Simulation summary

Si(100)-(2×1):OH,H (1 OH + 1 H per dimer, all OH on one side of the row), reaction O-H* + SiH3(NiPr2) → O-SiH3* + HNiPr2 (first ligand exchange), 1.18 nm² cell; r²SCAN+rVV10; change in outward dipole moment per cell from the initial surface to the transition state 0.80 e Å; Hirshfeld charge on the reacting O atom in the transition state -0.36 e; Hirshfeld charge on the reacting H atom in the transition state 0.09 e; Hirshfeld charge on the reacting Si atom in the transition state 0.34 e; Hirshfeld charge on the reacting N atom in the transition state -0.07 e; Δμz per cell (z outward, surface after the step minus surface before, any gaseous product removed) -0.03 e Å
the gas-phase dissociative electron attachment e⁻ + SeCl(NH2) → SeCl⁻ + NH2; r²SCAN-D4//ωB97X-D3(BJ) (remark: not checked against measurements); 0 K thermochemical threshold energy 0.16 eV
clean Ru(0001) surface, reaction RuO4 → RuO3* + O* at a full inhibitor layer of (dimethylamino)trimethylsilane (bound by SiMe3(NMe2) → SiC5H14N* + ½ H2; 1.9 per nm²), 1.57 nm² cell; rev-vdW-DF2//r²SCAN+rVV10 (remark: not checked against measurements; its electronic state is in doubt; the inhibitors move aside, over an unknown barrier); ΔE, separated reactants → adsorbed products -3.88 eV
Al-doped SiGe (F-43m, 7.3×10²⁰ cm⁻³, 3.12% of Si sites substituted), ordered alloy, periodic array of neutral dopants, at the undoped r2SCAN lattice, no spin-orbit coupling; r2SCAN meta-GGA (remark: not checked against measurements); VBM energy of the doped crystal relative to the pristine VBM, after alignment at the host cores 0.098 eV; unfolded weight at the valence band edge Ev 97 %; proportion of the VBM wavefunction residing on Al 1.9 %; energy shift of the bottom of the conduction band on doping, with the cores of the host atoms lined up 0.051 eV; spectral weight retained by the conduction band edge 99 %; proportion of the CBM wavefunction residing on Al 0.7 %
solid Ti(C5Me5)2(NH2), molecular crystal, space group P21/c, 4 formula units per primitive cell; r²SCAN+rVV10//rev-vdW-DF2 (remark: the same calculation in rev-vdW-DF2 missed its lab check on differences between like compounds); sublimation energy excluding zero-point and thermal contributions 123.6 kJ mol⁻¹; sublimation enthalpy at 298 K, estimated as the static lattice energy magnitude minus 2RT 118.6 kJ mol⁻¹
gaseous AlF, 10 Pa in 100 Pa of N2; unimolecular rate theory on PBE0-D3(BJ) (remark: the same calculation in ωB97M-V missed its lab check on main-group rates); upper-limit log10 k_tot (k_tot in s⁻¹), single-step unimolecular dissociation, all channels, 100 °C -83.4; upper-limit log10 k_tot (k_tot in s⁻¹), single-step unimolecular dissociation, all channels, 200 °C -64.4; upper-limit log10 k_tot (k_tot in s⁻¹), single-step unimolecular dissociation, all channels, 300 °C -52.0; upper-limit log10 k_tot (k_tot in s⁻¹), single-step unimolecular dissociation, all channels, 400 °C -43.2
GeS2 (amorphous), reaction Ge-S + H2O → Ge-OH + H-S of one molecule with one Ge-S bond, mean over 3 typical bonds; PBE0-D3(BJ) on r²SCAN+rVV10 geometries (remark: barely checked against measurements; a learned potential made the glass; probably about 0.2 eV too low, to judge by coupled cluster on molecules; a higher saddle may lie on the way; at some sites a higher saddle may lie on the way; at some sites it includes the molecule's move from another atom, where it may react more easily); activation energy Ea from the lowest-energy pre-reaction state at the bond 1.03 eV
polar orthorhombic (Pca21) ZrO2 with Sm on 6.25% of the cation sites and compensating vacancies on 1.56% of the O sites, stress-free, one quasi-random Zr30Sm2O63 cell; r²SCAN+rVV10; average AIM (Bader) charge of Sm 2.19 e; average AIM (Bader) charge of Zr 2.69 e; average AIM (Bader) charge of O -1.35 e
CN adsorbed on Cu(111); rev-vdW-DF2; net QTAIM charge on the adsorbate -0.59 e; ΔWF on adsorption, 0.9 nm² per adsorbate 0.69 eV; largest harmonic frequency of the adsorbed species 1990 cm⁻¹
a-Al2O3 (7.2 OH/nm²), reaction O-H* + WF6 → O-WF5* + HF, 1.11 nm² cell; r²SCAN+rVV10 (remark: this method missed its lab check on barriers; a higher saddle may lie on the way; one patch of a glass that a learned potential made; other bonds change too; the slab has a lower form); energy of the transition state with respect to the separated reactants -0.72 eV
C adatom on the Mo(321) surface with an initial C areal density of 9.0 nm⁻², 1.11 nm² cell; optB88-vdW//rev-vdW-DF2 (remark: the same calculation in rev-vdW-DF2 missed its lab check on clean surfaces; the surface itself rearranges; the layer rearranges into a higher form than its reference, and a lower one may exist; the search may have missed a lower arrangement of the layer; may include a further rebuilding of the surface); ΔE_form (ref. CH4(g) and H2(g)) 1.76 eV; change in adsorbate binding energy from the clean surface (positive = weakened, negative = strengthened) 0.72 eV
third transition state in the aqueous cleavage of the Si-Si bond of SiH2(OH)-Si(SiH3)(GeH3)2 (a cluster model of SiGe) by F⁻, 3 further explicit waters, etchant at 1 mol/L, associative path; at this point: H transfer; ωB97M-V/SMD//B3LYP-D4; partial charge on the central Si from IAO population analysis 1.43 e; IAO charge q(Si) of the leaving atom -0.26 e
single gas-phase pair of neutral Co and Cu atoms, lowest electronic state found, spin-unrestricted; scalar-relativistic ωB97M-V (remark: unlike r2SCAN's); net number of unpaired spins at a separation of 0.5 Å 0.00; net number of unpaired spins at a separation of 1.3 Å 0.00
single C-for-Co substitution 1.9 Å under the mixed Co–Si termination of CoSi2(110); BEEF-vdW on rescaled rev-vdW-DF2 geometries (remark: the same calculation in rev-vdW-DF2 missed its lab check on pure metals); substitution energy E_sub with μ_C = E(CH4) − 2 E(H2) in the gas phase and μ_Co from FM bulk Co 3.88 eV; impurity segregation energy, E(this site) − E(same site type 3.8 Å deep) -0.38 eV
a-Si3N4 with 4.3 NH2/nm² and 4.3 NH/nm², reaction N-[C3H7Cl2Si]* + MoCl5 → N-MoCl4* + [C3H7Cl2Si]Cl at a full inhibitor layer of trichloro(propyl)silane (bound by Si(nPr)Cl3 + H* → SiC3H7Cl2* + HCl; 2.6 per nm²), 1.16 nm² cell; r²SCAN+rVV10 (remark: not checked against measurements; from a constrained structure, not a true saddle; its edge-sharing tetrahedra may be unusually reactive; one patch of a glass that a learned potential made; the slab has a lower form); energy of the transition state with respect to the separated reactants 3.05 eV; Ea from the adsorbed state 3.81 eV
zinc-blende GeSi in No. 216, Li_i defect, ordered model, charge +1, no free-carrier scattering, 1e20 defects/cm³; HSE06 (partly with r²SCAN force constants) + T-matrix and Boltzmann transport (remark: the same calculation in r2SCAN missed its lab check on dopants that give free carriers; the real, disordered material conducts heat much less well); LTC at room temperature with the defect modelled as massless and altering only the interatomic force constants 110 W/mK
aqueous-phase reaction between CH3C(O)OOH and SiH(SiH3)3 forming CH3COOH and SiH(SiH3)2(OSiH3), undissociated molecules at 1 mol/L in pure water, no explicit solvent; DLPNO-CCSD(T)/CBS//B3LYP-D4 plus ωB97M-V/SMD solvation (remark: checked against only a few measurements); change in Gibbs energy on reaction at 25 °C -486.4 kJ mol⁻¹
zinc blende GaN with In on 4.17% of the cation sites, stress-free, one quasi-random Ga46In2N48 cell; DFT-LDA (remark: not checked against measurements); energy relative to the wurtzite phase 10.9 meV per formula unit
non-crystalline In-Ga oxide of metal composition In:Ga = 3:1, O atom (bonded to 3 In; 2.85 Å from the defect) at an O vacancy holding two H (charge +2; as one H on metal and a hydroxyl; the missing O was bonded to 1 In and 2 Ga; nearest metals Ga at 1.7 Å, Ga at 2.2 Å, In at 2.4 Å, In at 3.2 Å and Ga at 3.4 Å); LAK on r²SCAN geometries (remark: such values missed their lab check; a learned potential made the glass; includes a lasting rearrangement of the glass); C_Q(¹⁷O) 5.02 MHz
amorphous oxide with a metal composition of In:Ga:Zn = 1:1:2, In atom (bonded to 6 O at 2.13 to 2.40 Å), defect-free, quenched sample 2; HSE06 on r²SCAN geometries (remark: such values missed their lab check, which had only other elements; a learned potential made the glass; the sign means little, as η is near 1); QCC C_Q for In-115 199 MHz
a free-standing (110) film of 8 cation layers cut from tetragonal (P42/nmc) Hf0.5Zr0.5O2, indexed on a 3.6 × 3.6 × 5.2 Å cell, Hf and Zr in alternate planes, bare; r²SCAN+rVV10 (remark: not checked against measurements); ΔE_bulk of the parent phase relative to the m-phase (P21/c) 94.9 meV per cation
amorphous In-Ga-Zn oxide (In:Ga:Zn = 2:1:2), O atom (bonded to 3 In and 1 Zn; 3.10 Å from the defect) at an O vacancy holding one H (charge -1; as H on metal; the missing O was bonded to 3 In; nearest metals In at 2.1 Å, In at 2.1 Å, In at 2.2 Å, Ga at 3.3 Å and In at 3.3 Å); r2SCAN meta-GGA (remark: not checked against measurements; a learned potential made the glass; metals trap two of the electrons, and in HSE06 such forms are almost never as stable as charge +1; without the cell's charged background, about 0.2 eV higher per unit of positive charge; with the core hole its sign may differ); O 1s binding energy shift without final-state effects, relative to the O average in the defect-free film -0.23 eV; initial-state O 1s core-level binding energy shift relative to the same atom in the defect-free structure -0.08 eV
gaseous GeOBr2, name: dibromooxogermanium; ωB97M-V without VV10//ωB97X-D3(BJ) (remark: not checked against measurements); rotationally averaged electronic polarisability in the static limit 11.3 Å^3
pristine am-InGaZnO4 surface, surface Ga atom (bonded to 4 O, and to F of the adsorbate; 2.2 Å below the adsorbate-free surface's top heavy atom) beside intact adsorbed SiF4, coverage 0.86 per nm²; PBEsol ΔSCF on r²SCAN+rVV10 geometries (remark: its lab check passed, but had no case like this; one small patch, and a learned potential made the glass); Ga 2p3/2 binding energy shift relative to the substrate peak 0.78 eV